{"formula": "Y4Sc3InN8", "sg": "Imm2", "case": "strontium substitutional on yttrium (Sr_Y) (site 2 of 4), sublattice concentration 1/8", "xc": "B3LYP", "remark": "doubtful", "net spin magnetic moment per cell [μB]": 0.250, "largest atomic spin magnetic moment [μB]": 0.097}
{"formula": "Al6P3AsSb2", "sg": "P3m1", "case": "Ge substituting for Al (site 4 of 6), 1 in 18", "xc": "PBE0", "remark": "doubtful", "net spin magnetic moment per cell [μB]": 1}